First-principles data

DFT (r2SCAN) predicts that SnMoTi2 (P4/mmm) has an unscreened plasma frequency of 3.30 eV, an RMS Fermi velocity of 3.87 ×10⁵ m/s, a product of resistivity and mean free path of 18.8 ×10⁻¹⁶ Ω m², a ħω_p,min of 3.10 eV, a highest plasma frequency ω_p in any direction of 3.67 eV and a best-axis ρλ of 16.5 ×10⁻¹⁶ Ω m².
hybrid DFT (HSE06) predicts that I-AuBr has a calculated minimum vertical gap between the valence and conduction bands of 2.45 eV, a calculated band gap with SOC of 2.13 eV and a calculated spin-orbit-corrected direct band-gap energy of 2.13 eV.
r2SCAN+rVV10 predicts that TaTeBr9 (P21/m) has a distance between the nearest tantalum and bromine atoms of 2.44 Å and a distance between the nearest tellurium and bromine atoms of 2.52 Å.
DFT (r2SCAN) predicts that AgScSe2 (P-3m1) has a formation energy of -1.28 eV/atom.